First-principles data

rhombohedral LuNaSe2 (11-20) surface (space group R-3m, #166), 4.0 Å film by PET-OMAD-S (machine-learned potential) -> surface energy 0.49 J/m2
monoclinic Cu9Zn2Zr (space group C2/m, #12), neutral Zr on the Zn site (Zr_{Zn}), 36-atom cell, from the pure elements by HSE (remark: doubtful: it includes the strain energy of another functional's geometry) -> formation energy E_f -0.71 eV
CdSnZnO3 (space group P21/m), neutral Zn-on-Cd antisite, 24-atom cell by HISS -> computed widest gap in the density of states around EF 2.097 eV, computed E_LUMO − E_HOMO 2.097 eV
monoclinic Al2AsIn2N3 (space group Pm, #6) by GGA-PBEsol -> DOS within ~0.4 eV of EF 0.135 states/eV per atom
tetragonal CoGa2Ir (space group P4/mmm, #123) by DFT-LDA -> DOS within ~0.2 eV of EF 0.487 states/eV per atom, average electron speed at the Fermi level 3.363 10⁵ m/s, maximum site-projected spin moment 0.000 μB
In4PAsSb2 (space group I-42m), Sn substituting for In, 1 in 16 by r²SCAN (remark: doubtful) -> substitutional energy 0.66 eV
cubic ClNaO3 (001) surface, 9.9 Å film by r2SCAN+D3(BJ) -> IP 6.99 eV
tetragonal NbO10VW2 (space group P4mm, #99), neutral vanadium on the W site, 28-atom cell by r²SCAN -> mean outward NN displacement Δr around the defect -0.041 Å, maximum change in position of a host atom 0.110 Å
Cd2OSe (space group Pnma), (100) surface, 6.0 Å film by r2SCAN+D4 -> CBM depth below vacuum 4.37 eV
PbTi3O7 (space group P21/m), Ta substituting for Ti (site 3 of 3), 1 in 12 by MS-PBEl -> computed widest gap in the density of states around EF 2.474 eV, computed E_LUMO − E_HOMO 0.000 eV
H3Sn2PCO3Cl2 (space group P-1), As substituting for C, 1 in 4 by r2SCAN+rVV10 -> computed widest gap in the density of states around EF 1.629 eV, computed E_LUMO − E_HOMO 0.755 eV
Y6As5S (space group C2/m) by WC -> DOS within ~0.4 eV of EF 0.180 states/eV per atom
tetragonal FeHfMgSc (110) surface (space group P4mm, #99), 10.8 Å film by r2SCAN+rVV10 -> surface energy 1.60 J/m2
CaMgSb (space group I4/mmm) by GGA-PBEsol -> cell volume per atom 26.0 Å3/atom
orthorhombic AlIr2Mg2 (space group Immm, #71), neutral Ir vacancy defect (Vac_{Ir}), 30-atom cell by r²SCAN -> mean outward NN displacement Δr around the defect 0.023 Å, maximum change in position of a host atom 0.087 Å
monoclinic AlGaIn8P6Sb4 (space group C2, #5) by GGA-PBEsol -> computed band gap Eg 0.00 eV
MgLa2Ir4Si3 (space group C222), Au substituting for Ir (site 2 of 3), 1 in 12 by HSE -> DOS within ~0.4 eV of EF 0.447 states/eV per atom
SrTiSi2O7 (space group Cmcm) by HSE -> computed widest gap in the density of states around EF 5.817 eV, computed E_LUMO − E_HOMO 5.817 eV
triclinic Ca10N4SSe3 (space group P1, #1) by r2SCAN+D4 -> computed band gap Eg 1.75 eV
tetragonal CuIr2Zn5 (space group I4/mmm, #139), Ru substituting for Ir (Ru_{Ir}), 1 in 8 by HSE -> substitutional energy 0.34 eV
Ta2Co (space group I4/mcm), (100) surface, 9.1 Å film by EAM (force field) -> surface energy 2.42 J/m2
tetragonal MoNb4Ni (space group P4/mmm, #123) by r²SCAN -> DOS within ~0.4 eV of EF 0.963 states/eV per atom
tetragonal Ca2GaZn7 (space group P-4m2, #115) by r²SCAN -> DOS within ~0.4 eV of EF 0.389 states/eV per atom
trigonal AgS2Y (11-20) surface (space group P3m1, #156), 4.0 Å film by HISS -> computed direct gap Eg,dir 3.891 eV
ThFe4P12 (space group Im-3), neutral Fe-on-P antisite, 34-atom cell, from the pure elements by SevenNet-l3i5 (machine-learned potential) -> formation energy E_f 1.09 eV
rhombohedral AuPd3Sb6Sn2 (space group R-3, #148), Ag substituting for Pd (Ag_{Pd}), 1 in 6 by r²SCAN -> cell parameter a 9.348 Å, c 11.44 Å, average nearest-neighbor distance at the 6-coordinate dopant site 2.829 Å, change in cell volume per atom 1.410 %
orthorhombic Cd2Co6Si3Zn (space group Cmmm, #65) by SevenNet-0 (machine-learned potential) -> Hill-averaged shear modulus GH 57.98 GPa, isotropic Young's modulus in the Voigt–Reuss–Hill (VRH) scheme 158.1 GPa, ω_max(Γ) of the simulation cell 399.6 cm⁻¹, ΔH_mix relative to Co2ZnSi (P4/mmm) and Co2CdSi (P4/mmm) 14.48 meV per atom, Hill-averaged Poisson ratio 0.364, longitudinal wave velocity of the polycrystalline aggregate 5.806 km/s
monoclinic Br2Cl4K2Mo (space group C2/m, #12) by HSE -> formation energy from the elements -1.47 eV/atom
CsMgTlCl6 (space group P312), Se substituting for Cl, 1 in 18 by N12 (remark: doubtful: it includes the strain energy of another functional's geometry) -> substitutional energy 2.47 eV
orthorhombic Ga5PSb4 (space group Imm2, #44) by GGA-PBEsol -> Hill-averaged shear modulus GH 33.83 GPa, isotropic Young's modulus in the Voigt–Reuss–Hill (VRH) scheme 84.47 GPa, Hill-averaged Poisson ratio 0.248, empirically estimated Vickers hardness 5.108 GPa, longitudinal wave velocity of the polycrystalline aggregate 4.326 km/s, isotropic aggregate VS 2.502 km/s
tetragonal Ag3GaMg4 (space group P4/mmm, #123), In substituting for Mg (In_{Mg}) (8-fold site), 1 in 16 by TM (remark: doubtful) -> DOS within ~0.4 eV of EF 0.328 states/eV per atom
Ca3Ga4Al2 (space group C2/m), (010) surface, 8.8 Å film by GGA-PBEsol -> surface energy 1.07 J/m2